crystal & space group & system & functional & mean isomer shift against Ru metal [mm/s] \\
\hline
GaRu$_6$Hf$_5$ & Immm & Mössbauer signal from 99Ru nuclei & r2SCAN meta-GGA & -0.21 \\
RuCo$_2$Sc$_6$ & Immm & Mössbauer signal from 99Ru nuclei & r2SCAN meta-GGA & 0.07 \\
RhRu$_2$Y$_3$ & Cmmm & Mössbauer signal from 99Ru nuclei & r2SCAN meta-GGA & -0.20 \\
Ta4VRu3 & Pmmm & 99Ru Mössbauer spectrum & r2SCAN meta-GGA & 0.02 \\
Ru$_4$VNb$_5$ & C2/m & Mössbauer signal from 99Ru nuclei & r2SCAN meta-GGA & 0.03 \\
Ru$_3$Mo & Pmmn & Mössbauer signal from 99Ru nuclei & r2SCAN meta-GGA & 0.06 \\
Ru2Rh & Cm & 99Ru Mössbauer spectrum & r2SCAN meta-GGA & -0.01 \\
RuFeV$_2$As$_2$ & Pm & Mössbauer signal from 99Ru nuclei & r2SCAN meta-GGA & -0.13 \\
Ru$_4$TaY$_3$ & P4/mmm & Mössbauer signal from 99Ru nuclei & r2SCAN meta-GGA & -0.14 \\
Ru$_5$Sc$_2$SiB$_2$ & P4/mbm & Mössbauer signal from 99Ru nuclei & r2SCAN meta-GGA & -0.23 \\
PtRu$_3$Y$_2$Si$_4$ & P-4m2 & Mössbauer signal from 99Ru nuclei & r2SCAN meta-GGA & -0.31 \\
NbRu4Ga3 & Pmmm & 99Ru Mössbauer spectrum & r2SCAN meta-GGA & -0.47 \\
RuHfSc & Amm2 & Mössbauer signal from 99Ru nuclei & r2SCAN meta-GGA & -0.04 \\
V2CrRu3 & Cmmm & 99Ru Mössbauer spectrum & r2SCAN meta-GGA & 0.04 \\
Ru$_5$MoSc$_4$ & P4/mmm & Mössbauer signal from 99Ru nuclei & r2SCAN meta-GGA & -0.08 \\
Ru$_2$ZnO$_6$ & P321 & Mössbauer signal from 99Ru nuclei & r2SCAN meta-GGA & -0.02 \\
GaRu$_5$Sc$_4$ & P4/mmm & Mössbauer signal from 99Ru nuclei & r2SCAN meta-GGA & -0.23 \\
V3Ru4Ga & Pmmm & 99Ru Mössbauer spectrum & r2SCAN meta-GGA & -0.10 \\
FeRu6Al5 & Cmmm & 99Ru Mössbauer spectrum & r2SCAN meta-GGA & -0.34 \\
Ru$_5$NiHf$_6$ & Immm & Mössbauer signal from 99Ru nuclei & r2SCAN meta-GGA & -0.04 \\
PtRu$_5$ & P-62m & Mössbauer signal from 99Ru nuclei & r2SCAN meta-GGA & -0.06 \\
Ru$_5$Ti$_4$Ge & P4/mmm & Mössbauer signal from 99Ru nuclei & r2SCAN meta-GGA & -0.12 \\
Ru$_5$NbTi$_6$ & Immm & Mössbauer signal from 99Ru nuclei & r2SCAN meta-GGA & 0.04 \\
Ru$_5$Hf$_2$B$_4$ & Pbam & Mössbauer signal from 99Ru nuclei & r2SCAN meta-GGA & -0.25 \\